Calculated properties

r²SCAN+DMFT at 600 K with no U on the anions, paramagnetic, from the conductivity under 0.5 eV predicts that MgNi2O4 (Fd-3m) (double counting: following, bands: r2scan, kelvin: 600, wavelength: 5000) has an effective plasma frequency ω_p from the DMFT optical spectral weight below 0.5 eV of 2.49 eV.
DFT (r2SCAN) gives Cu3NiPd2O6 (Pmmm) a net spin moment of 0.00 μB/atom.
r²SCAN with the coupling to phonons gives CaYAl6 (P4/mmm) a r2SCAN Sommerfeld coefficient of 8.37 mJ/(mol K²).
DFT (r2SCAN) predicts that Ca2Cu9Au (Immm) has a calculated VBM–CBM gap of 0.00 eV.